1. amorphous Si3N4 with 4.3 NH2 and 4.3 NH per nm² versus amorphous SiO2 with 4.1 OH per nm², initial uptake of dimethylbis(methylcyclopentadienyl)hafnium with no inhibitor, precursor at 10 Pa: transition-state theory on ωB97M-V//r2SCAN+rVV10 (no better than guessing on published processes) (remark: r2SCAN+rVV10 missed its lab check on sticking probabilities; first steps on ideal surfaces, not a film's selectivity; one patch of a glass that a learned potential made; the slab has a lower form; this approach missed its lab check on selectivity) orders of magnitude by which the uptake rate on Si3N4 exceeds that on SiO2 at 150 °C -8.8, orders of magnitude by which the uptake rate on Si3N4 exceeds that on SiO2 at 250 °C -7.3, orders of magnitude by which the uptake rate on Si3N4 exceeds that on SiO2 at 350 °C -6.3